## clean Co(0001) vs. amorphous SiO₂ with 4.1 OH/nm², initial uptake of MoCl5 after the inhibitor bis(dimethylamino)dimethylsilane (100 Pa; a layer with a one-molecule gap in each cell wherever it stays), precursor at 10 Pa
transition-state theory on r2SCAN+rVV10 (no better than guessing on published processes) results
remark: this method missed its lab check on sticking probabilities; first steps on ideal surfaces, not a film's selectivity; one patch of a glass that a learned potential made; the slab has a lower form; this approach missed its lab check on selectivity
log10 of the uptake rate on Co(0001) over that on SiO2 (250 °C): 4.9